Calculated properties

ZrNbO4(010) slab (space group C2/m, #12), ZrNbO4 termination above ZrNbO4, from the bulk band edges / r2SCAN / electron affinity: 3.73 eV
Ti2MnFe (space group Fm-3m), (110) surface, ending in Ti2MnFe over Ti2MnFe / r2SCAN / tensile surface stress averaged over directions: 1.0 N/m
Al7BN8(010) slab (space group Cm, #8), Al3BN4 termination above N, from the bulk band edges / HSE06 / electron affinity: 1.67 eV
Ga0.65In0.35TaO4 (space group P2/c, #13), random substitutional alloy / HSE06 / gaps to the conduction edge at other points (near k = (0.29, 0.49, 0.35)): 5.42 eV / gaps to the conduction edge at other points (zone-boundary point k = (0, 0.5, 0)): 5.59 eV
SiO2 (space group I-43m), (111) surface, ending in half a plane of O over O, from the bulk band edges / r2SCAN / ionization energy: 9.39 eV; vs measured: SiO2 (amorphous): ionisation energy = 9.4 eV
Ru5Si3 (space group Pbam, #55), dilute solid solution of selenium / r2SCAN (remark: it replaces Si; with a chemical potential of -1.32 eV for the replaced atom) / heat of solution from its element: 0.40 eV
monoclinic ZrO2 (space group P21/c), Ga on Zr's site next to N on O's site / r2SCAN (remark: Ga_Zr–N_O(+6) may not be converged) / transition level above valence band (+6/+4): -0.44 eV
diamond cubic Si (space group Fd-3m, #227), (Cr_i + Ge_Si) complex / HSE06 / binding energy (positive if they attract) (Fermi level at the valence band's top): -0.01 eV / binding energy (positive if they attract) (Fermi level at mid-gap): -0.01 eV / binding energy (positive if they attract) (Fermi level at the conduction band's bottom): -0.01 eV / binding energy (positive if they attract) (between neutral defects): -0.02 eV
rock-salt CdS (space group Fm-3m) / r2SCAN with HSE06 band edges / p type limit above valence band: 0.12 eV / n type limit below conduction band: -0.85 eV
AgIrF6(11-20) slab (space group R-3, #148), F termination above F, from the bulk band edges / r2SCAN / ionization energy: 7.45 eV
α-Ba2ZrF8(001) slab, F termination above 2 F / r2SCAN / outer atoms move out from slab middle (F): -0.17 Å
KScO2 (space group R-3m, #166), Zr_Sc, Δμ at the growth limit of lowest defect ΔHf / r2SCAN with HSE06 band edges (remark: further charges may be stable) / formation energy with Fermi level in mid gap: -1.20 eV